DFT results

β-trisilicon tetranitride, vacancy–hydrogen complex (V_Si–H_i), total spin moment of 1 μB in the 0 charge state and 0 μB in the -1 charge state
functional: r2SCAN + one-dimensional multiphonon theory with HSE06 coupling
remark: from an extrapolated curve; near or past the s-wave limit, so it only shows fast capture; such values missed their lab check badly, and real capture can be far faster
direct multiphonon capture cross-section at 300 K (hole capture at charge -1): 3.9e-13 cm²

amorphous indium zinc oxide with an atomic In:Zn ratio of 2:1, Zn atom (neighbours O at 1.97, 1.98 and 2.01 Å; H at 1.78 Å; nearest metal Zn at 3.00 Å; 1.78 Å from the defect) at an O vacancy with one H 2.7 Å away (charge -1; as H on metal; the missing O was bonded to 3 In and 1 Zn; the metals nearest to the vacant site are In at 1.5 Å, In at 2.1 Å, Zn at 2.2 Å, In at 2.4 Å and In at 3.7 Å)
functional: LAK ΔSCF on r2SCAN geometries
remark: not checked against measurements; a learned potential made the glass; it may ionize in a larger cell; metals trap two of the electrons, and in HSE06 such forms are almost never as stable as charge +1; without the cell's charged background, about 0.2 eV higher per unit of positive charge
core-level Zn 2p binding-energy shift (relative to its element's mean in the defect-free film): 0.23 eV

reaction Al(C2H5)2(Cp)* → Al(C2H5)2* + (Cp)* on Al-terminated θ-CuAl2(001)
functional: harmonic transition-state theory on r2SCAN+rVV10//rev-vdW-DF2
remark: the same calculation in rev-vdW-DF2 missed its lab check on barriers; an adsorbate's ring lies on the surface, and has nearly left its metal
log10 of the forward rate constant in s⁻¹ (200 °C): 10.1
log10 of the forward rate constant in s⁻¹ (300 °C): 10.7
log10 of the forward rate constant in s⁻¹ (400 °C): 11.1

GeO2 on Ge(111), O atom (bonded to 2 Ge at 1.73 to 1.79 Å with an angle of 136°; 3.6 Å from the defect's centre; 0.5 Å into the amorphous GeO2 from the interface) at a Ge dangling bond (backed by three Ge) (charge 0; spin moment 1 μB; 1.0 Å into the Ge from the interface) in a stack
functional: PBEsol ΔSCF on HSE06 geometries
remark: atoms' shifts narrowly missed their lab check; one small model of the interface; the mean of any spin-split line
core-level O 1s binding-energy shift (relative to the mean line inside the amorphous GeO2 without the defect): -0.90 eV

(100) silicon with a 2×1 dimer reconstruction and every dimer atom singly Cl-terminated, etch step (*Si)2(*SiCl)Si• + PF5(g) → (*Si)2(*SiCl)SiF + PF4(g) (the dangling bond taking F from PF5), in-plane cell area of 1.18 nm²
functional: HSE06-D3(BJ)//r2SCAN+rVV10
remark: this method missed its lab check on barriers; semilocal DFT tends to lower or remove radicals' barriers
activation barrier (from the adsorbed state): 1.10 eV
transition-state energy (relative to the separated reactants): 0.84 eV
reverse barrier (from the adsorbed products): 1.20 eV
overall barrier (largest rise from any state to a later one, desorption included): 1.10 eV

monoclinic zirconium oxide (P2_1/c), titanium–vacancy complex (Ti_Zr–V_O), charge -1, spin 1/2, on the O site with 3 Zr at a mean 2.09 Å, about C1 symmetry, nucleus: O with 2 Zr at 2.03 to 2.05 Å and 1 Ti at 2.06 Å, 2.06 Å from the atom with the most spin
functional: PBEsol on HSE06 geometries
isotropic ¹⁷O hyperfine coupling a: 3.97 MHz
axial ¹⁷O hyperfine coupling b (A∥ = a + 2b): -1.11 MHz
quadrupole coupling eQVzz/h of ¹⁷O: 0.43 MHz
net spin on the atom (in its Voronoi cell): 0.007 electrons

bare β-Ga2O3(010), ordered monolayer of the thiol C4H10S (R-SH → RS* + H*, R = butyl, H* on a surface anion), 4.37 molecules per nm², 3 per cell
functional: rev-vdW-DF2
remark: this kind of calculation missed its lab check; such changes were mostly too negative
change in work function on coating (the step in the vacuum level, with no band bending): -1.48 eV

layered perovskite Sr5Ti4O13 (Ruddlesden-Popper type) with Zr occupying 2 of the Ti sites in every 2 formula units, lowest arrangement found, stress-free, space group Cc, the ideal Ruddlesden-Popper cell's axes a ≤ b, single domain at 0 K and fixed strain
functional: DFT-PBEsol
remark: the same calculation in r2SCAN+rVV10 missed its lab check; the cell is polar, so this may be a frozen ferroelectric's response
mean static permittivity: 77.2
static permittivity along a: 98.0
static permittivity along b: 98.0
static permittivity along c: 35.7

hydroxylated α-Al2O3 (0001) with a bridging OH density of 15.3 nm⁻², reaction O-H* + SiH3Me → O-SiH2Me* + H2 (first ligand exchange), simulation cell of area 1.37 nm²
functional: transition-state theory on r2SCAN+rVV10
remark: this method missed its lab check on barriers; a higher saddle may lie on the way
log10 of the rate of crossing the barrier in s⁻¹ (from the gas at 1 Torr, per free site, 100 °C): -10.6
log10 of the rate of crossing the barrier in s⁻¹ (from the gas at 1 Torr, per free site, 200 °C): -8.2
log10 of the rate of crossing the barrier in s⁻¹ (from the gas at 1 Torr, per free site, 300 °C): -6.6
log10 of the rate of crossing the barrier in s⁻¹ (from the gas at 1 Torr, per free site, 400 °C): -5.5
log10 of the rate constant of crossing the barrier in s⁻¹ (from the adsorbed state, 100 °C): -4.5
log10 of the rate constant of crossing the barrier in s⁻¹ (from the adsorbed state, 200 °C): -1.2

Ge_Ni in NiSi(010) (Ni/Si-terminated, site depth 0.1 Å), indexed with b < a < c, Ge off-site after relaxation
functional: rev-vdW-DF2
remark: this method missed its lab check on pure metals
substitution energy (Ge taken from solid Ge, Ni returned to ferromagnetic solid Ni): 0.54 eV
segregation energy (from the like site 5.0 Å deep, negative if this site is favored): -2.59 eV

amorphous gallium zinc oxide with an atomic Ga:Zn ratio of 1:5, O atom (bonded to 1 Ga and 2 Zn; to 1 Ga and 3 Zn without the defect; 3.49 Å from the defect) at interstitial H (charge -1; as a hydroxyl; nearest metals Ga at 2.4 Å, Zn at 2.6 Å, Zn at 2.7 Å, Zn at 2.8 Å and Zn at 2.8 Å)
functional: LAK on r2SCAN geometries
remark: such values missed their lab check; a learned potential made the glass; metals trap two of the electrons, and in HSE06 such forms are almost never as stable as charge +1; includes a lasting rearrangement of the glass
quadrupole coupling C_Q of ¹⁷O: 4.44 MHz

reaction Ti(N(CH3)2)2Cl2* → Ti(N(CH3)2)Cl2* + N(CH3)2* on Al-terminated Al3Ti(110) precovered with 8.6 Cl per nm², A = 1.4 nm²
functional: RPBE//rev-vdW-DF2
remark: the surface itself rearranges; the program warned about an electronic state; may include a further rebuilding of the surface; the layer is metastable; only an estimate, as no saddle converged
energy of the transition state relative to the gas-phase reactant: 3.34 eV

clean titanium (0001) surface, ordered monolayer of the phosphonic acid C8H19O3P (R-PO(OH)2 → RPO3H* + ½ H2, R = octyl), 4.49 molecules/nm², 1 per cell
functional: optB88-vdW on rev-vdW-DF2 geometries
remark: this kind of calculation missed its lab check; r2SCAN+rVV10's magnetism here may be an artefact; such changes were mostly too negative; noisy by about 0.05 eV; without spin, though the layer may be magnetic
change in work function on coating: -2.13 eV

clean Si(001)-2×1, with its top layer of Ge, neutral Bi atom on Si's site, 2.36 nm² cell
functional: HSE06-D3(BJ)//r2SCAN+rVV10
remark: r2SCAN+rVV10 missed its lab check; its electronic state is in doubt; may include the trapping of the dopant's carrier; the reference's carrier lies at the surface, so it depends on that one's depth
segregation energy from the ninth atomic layer to the second atomic layer (negative if favourable): -0.89 eV
segregation energy from the ninth atomic layer to the third atomic layer (between the dimer rows) (negative if favourable): -0.41 eV
segregation energy from the ninth atomic layer to the third atomic layer (under a dimer row) (negative if favourable): -0.13 eV
segregation energy from the ninth atomic layer to the fourth atomic layer (between the dimer rows) (negative if favourable): -0.39 eV
segregation energy from the ninth atomic layer to the fourth atomic layer (under a dimer row) (negative if favourable): -0.22 eV
segregation energy from the ninth atomic layer to the sixth atomic layer (negative if favourable): -0.15 eV

amorphous In-Ga oxide (In:Ga = 1:2), In atom (bonded to 5 O; to 6 O without the defect; 3.90 Å from the defect) at interstitial H (charge -1; as H on metal; nearest metals Ga at 1.5 Å, Ga at 2.8 Å, Ga at 3.0 Å, Ga at 3.3 Å and In at 3.4 Å)
functional: DFT-r2SCAN
remark: such values missed their lab check, which had only other elements; a learned potential made the glass; usually not the lowest form at this charge
quadrupole coupling C_Q of ¹¹⁵In: 299 MHz
field-gradient asymmetry η: 0.24

reaction HOCl + SiH(OH)2(SiH3) → HCl + SiH(OH)2(OSiH3) in aqueous solution, 1 M undissociated species in pure water, implicit solvent only
functional: r2SCAN-D4/SMD//B3LYP-D4
remark: checked against only a few measurements
Gibbs energy of reaction at 25 °C: -457.6 kJ/mol